[ωB97M-V/SMD//B3LYP-D4 with no outer waters] [Sb(OH)2(H2O)2]⁺(aq), disphenoidal geometry, multiplicity 1: lowest Sb–OH Wiberg bond index = 0.74, largest Sb–hydroxide Wiberg bond order = 0.75, Sb–O_w Wiberg bond index (min) = 0.27, maximum Sb–OH₂ Wiberg bond index = 0.30